DFT results

## film of Mo3S4 on InAs(001)
r2SCAN with HSE06 band edges results
remark: this method failed its lab check
ΦBn: -0.54 eV
ΦBp: 0.79 eV

## ZrVSi on InAlAs2(001)
r2SCAN with HSE06 band edges results
remark: this method failed its lab check
ΦBn: 0.58 eV
ΦBp: 0.78 eV

## RuB2(001) (Pmmn)/BaSnF6(11-20) (R-3)
r2SCAN+rVV10 with HSE06 band edges results
remark: this method failed a lab check: a barrier's change between two metals on one substrate
ΦBn: 0.33 eV
ΦBp: 7.43 eV

## Pnma Ru2Si(001) on P63/mmc InSe(0001)
r2SCAN+rVV10 with HSE06 band edges results
remark: this method failed a lab check: a barrier's change between two metals on one substrate
ΦBn: 0.41 eV
ΦBp: 0.71 eV

## Pm-3m Ba3SnO(111) on C2/c ZrMo2O8(20-1)
r2SCAN+rVV10 with HSE06 band edges results
remark: this method failed a lab check: a barrier's change between two metals on one substrate
ΦBn: 0.38 eV
ΦBp: 3.95 eV

## Y on InAlAs2(110)
r2SCAN with HSE06 band edges results
remark: this method failed a lab check: a barrier's change between two contacts on one III–V crystal; this method failed a lab check: a barrier's change between two nitrides or other such compounds on Si or Ge
ΦBn: 0.26 eV
ΦBp: 1.10 eV

## film of ErSi on InAlAs2(110)
r2SCAN with HSE06 band edges results
remark: this method failed a lab check: a barrier's change between two contacts on one III–V crystal; this method failed a lab check: a barrier's change between two nitrides or other such compounds on Si or Ge; 4f levels left out
ΦBn: 0.34 eV
ΦBp: 1.02 eV

## film of Ni2Si on Si(001)
r2SCAN with HSE06 band edges results
remark: this method failed its lab check
ΦBn: 0.56 eV
ΦBp: 0.56 eV
experiment: Ni2Si on Si: Schottky barrier for electrons 0.75 eV (n-type, highest reported value)

## VRh3(100) (Pm-3m)/FeAs2(101) (Pnnm)
r2SCAN+rVV10 with HSE06 band edges results
remark: this method failed a lab check: a barrier's change between two metals on one substrate
ΦBn: 0.60 eV
ΦBp: 0.72 eV

## film of Ta5Si3 on 6H-SiC(000-1)
r2SCAN with HSE06 band edges results
remark: this method failed its lab check
ΦBn: 1.35 eV
ΦBp: 1.56 eV

## film of Au2Ga on BP(001)
r2SCAN with HSE06 band edges results
remark: this method failed its lab check
ΦBn: 1.01 eV
ΦBp: 0.94 eV

## film of a-Al0.9Sr0.1O1.45 on 4H-SiC
r2SCAN with hybrid band edges results
remark: a learned potential made the glass; this method failed a lab check: barrier for electrons
conduction-band offset ΔEc (insulator relative to the semiconductor): 0.555 eV